Simulation summary

Q: What does r2SCAN meta-GGA give for a neutral Rh antisite on the Ir site in Ga4RhIr2 [I4/mmm, #139] (28-atom cell)?
A: The average nearest-neighbor outward relaxation at the defect site is -0.002 Å and the maximum change in position of a host atom is 0.014 Å.